First-principles data

orthorhombic Bi<sub>3</sub>NaO<sub>4</sub>Br<sub>2</sub> (110) (Amm2, orthorhombic), 3.9 Å thin film
functional: r2SCAN meta-GGA
EA: 2.7 eV

In2ZrSe3 (P21/m), sheet, 2 layers
functional: r2SCAN+rVV10
EA: 4.1 eV

monoclinic PtHfSe<sub>2</sub>Te<sub>2</sub> (Cm, monoclinic), two-dimensional structure, 3L
functional: r2SCAN+D3(BJ)
remark: doubtful
EA: 5.0 eV

MgTl2SiTe4 (I-42m), (100) surface, 16.7 Å film
functional: HSE06 hybrid DFT
EA: 4.6 eV

trigonal K<sub>5</sub>RbAs<sub>2</sub> (11-20) (P3m1, trigonal), 5.8 Å thin film
functional: DFT (PBEsol)
EA: 1.9 eV

orthorhombic Bi<sub>2</sub>Se<sub>2</sub>Te (010) (Immm, orthorhombic), 8.7 Å thin film
functional: r2SCAN meta-GGA
EA: 4.9 eV

Ruddlesden–Popper TiPrNaO<sub>4</sub> (100), 7.4 Å thin film
functional: r2SCAN meta-GGA
EA: 2.1 eV

trigonal ZnCd<sub>5</sub>Se<sub>6</sub> (10-10) (P31m, trigonal), 19.1 Å thin film
functional: DFT (PBEsol)
EA: 4.6 eV

HfZrS2Se2 (Pm), sheet, 2 layers
functional: vdW-DF3-opt2
EA: 5.3 eV

tetragonal Cd<sub>4</sub>MgO<sub>5</sub> (100) (I-4, tetragonal), 15.7 Å thin film
functional: r2SCAN meta-GGA
EA: 5.6 eV

monoclinic Ta<sub>2</sub>Sr<sub>2</sub>O<sub>7</sub> (110) (C2/m, monoclinic), 16.7 Å thin film
functional: HSE06 hybrid DFT
EA: 1.6 eV

double perovskite CaBa<sub>2</sub>TeO<sub>6</sub> (110), 8.9 Å thin film
functional: MS0
EA: 2.7 eV